First-principles data

compound & space group & system & theory & remark & result \\
\hline
monoclinic ZrO2 & P21/c & Si on Zr's site & HSE06 & a charge may not be stable; the host's gap may be too narrow & charge-state transition level (0/-1) referenced to the VBM 4.73 eV; charge-state transition level (0/-1) under the CBM 0.54 eV; charge-state transition level (-1/-2) referenced to the VBM 4.87 eV; charge-state transition level (-1/-2) under the CBM 0.39 eV \\
monoclinic HfO2 & - & palladium-for-hafnium substitution (Pd_Hf) & r2SCAN with HSE06 band edges & less sure for a partly filled d or f shell; an unsure finite-size correction; the host's gap may be too narrow & charge-state transition level (-3/-4) referenced to the VBM 4.95 eV; charge-state transition level (-3/-4) under the CBM 0.74 eV \\
additional cobalt atom in the amorphous HfO2 matrix & - & mean over the most stable site of each cell & PBEsol on r2SCAN geometries & not checked against measurements; a learned potential made the glass & charge-state transition level (+2/+1) referenced to the VBM 1.97 eV \\
tetragonal ZrSiO4 & I41/amd, tetragonal & tungsten at an interstitial site (W_i) & r2SCAN with HSE06 band edges & a lower state may be missing; spin-orbit coupling matters here, and is left out; less sure for a partly filled d or f shell; an unsure finite-size correction; the host's gap may be too narrow & charge-state transition level (+6/+5) referenced to the VBM 1.34 eV; charge-state transition level (+6/+5) under the CBM 5.10 eV; charge-state transition level (+5/+3) referenced to the VBM 2.57 eV; charge-state transition level (+5/+3) under the CBM 3.88 eV; charge-state transition level (+3/+2) referenced to the VBM 3.04 eV; charge-state transition level (+3/+2) under the CBM 3.41 eV \\
S adsorbed on free-standing monolayer 1T-HfS2 & - & - & HSE06 & one charge is never the lowest in HSE06 (negative U); a charge is only barely stable; such values missed their lab check & charge-state transition level (-1/-2) referenced to the VBM 1.55 eV; charge-state transition level (-1/-2) under the CBM 0.63 eV; position of the -1/-2 defect transition level relative to E_vac -5.51 eV \\
α-Si3N4 & - & germanium-for-silicon substitution (Ge_Si), Wyckoff 6c, CN = 4 (N), d_avg = 1.74 Å & HSE06 & the host's gap may be too narrow & charge-state transition level (0/-2) referenced to the VBM 5.02 eV; charge-state transition level (0/-2) under the CBM 1.11 eV \\
rhombohedral YOF & R-3m, rhombohedral & silicon-for-oxygen substitution (Si_O) & r2SCAN with HSE06 band edges & a charge may not be stable; the carriers may be the host's own; the host's gap may be too narrow; the carriers probably lie mostly on the host's atoms & charge-state transition level (-2/-3) referenced to the VBM 6.44 eV; charge-state transition level (-2/-3) under the CBM 0.20 eV \\
rhombohedral ZnInGaO4 & R3m, rhombohedral & antimony-for-zinc substitution (Sb_Zn) & r2SCAN with HSE06 band edges & an unsure finite-size correction; a charge may not be stable; the host's gap may be too narrow & charge-state transition level (+3/+2) referenced to the VBM 2.21 eV; charge-state transition level (+3/+2) under the CBM 0.82 eV \\